- monoclinic NbHfS4 in C2/m: TM calculated band gap 0.00 eV
- cubic Pt7Co in Fm-3m: MEAM (force field) bulk modulus 269 GPa
- orthorhombic SnTi3 in Cmcm, shear strain of +3.38% between the [100] and [010] directions: r2SCAN+SOC density of states within about 0.2 eV of the Fermi level 0.933 states/eV per atom
- monoclinic VW2Se6 in C2/m: rev-vdW-DF2 density 7.827 g/cm³, mean distance to the nearest neighbour 2.511 Å, lattice constant a 16.31 Å, lattice constant b 3.306 Å, lattice constant c 7.552 Å, β of the conventional cell 111.6 °
- hexagonal SrBaSi4 in P6/mmm, lattice fixed to that of BaCaSi4: hybrid DFT (HSE06) calculated band gap 0.00 eV
- hexagonal GaYGe in P63/mmc: hybrid DFT (HSE06) volume 20.5 Å³/atom
- monoclinic SnIrSe4 in P2/m: SCAN density of states within about 0.2 eV of the Fermi level 0.382 states/eV per atom
- orthorhombic PdBaS2 in Cmcm, -1% biaxial strain parallel to (001): hybrid DFT (HSE06) lattice constant a 6.755 Å, lattice constant b 10.53 Å, lattice constant c 5.734 Å, density 5.015 g/cm³, mean distance to the nearest neighbour 2.547 Å, shortest distance from Ba to its first shell of neighbours 3.123 Å
- tetragonal NiPd2Ta in I4/mmm: RPA@r2SCAN (remark: doubtful: it includes the strain energy of another functional's geometry) formation energy -0.44 eV/atom
- tetragonal Sn3ZnIr4Ca2 in P-4m2: DFT (r2SCAN) elastic constant C33 176.9 GPa, elastic constant C44 26.22 GPa, Poisson's ratio (Hill average) 0.392, longitudinal speed of sound in a polycrystal 3.941 km/s, transverse speed of sound in a polycrystal 1.659 km/s, elastic Debye temperature 203.8 K
- cubic SiO2 in Ia-3d, -0.75% biaxial strain parallel to (111): DFT (PBEsol) lattice constant a 13.54 Å, density 1.928 g/cm³, mean distance to the nearest neighbour 1.615 Å, shortest distance from O to its first shell of neighbours 1.614 Å, longest distance from O to its first shell of neighbours 1.621 Å, strain normal to the (111) plane 0.745 % [measured: unstrained SiO2 (phase not stated): density = 2.65 g/cm³ (crystalline)]
- tetragonal Al3AgPr in I4mm, +0.75% biaxial strain parallel to (100): PBEsol+U magnetic moment 0.41 μB/atom
- tetragonal ZrKRbCl6 in I-4: DFT (r2SCAN) bulk modulus 13 GPa
- monoclinic Nb2Ti3C4 in C2/m, -3.6% biaxial strain parallel to (010): vdW-DF-cx density of states within about 0.2 eV of the Fermi level 0.346 states/eV per atom
- Sc4Pt3Zn in P4/mmm, -0.8% biaxial strain in the (001) plane: DFT (PBEsol) volume 17.3 Å³/atom
- Pb2SnHg2Te5 in R3m: vdW-DF2 (remark: doubtful: it includes the strain energy of another functional's geometry) formation energy -0.03 eV/atom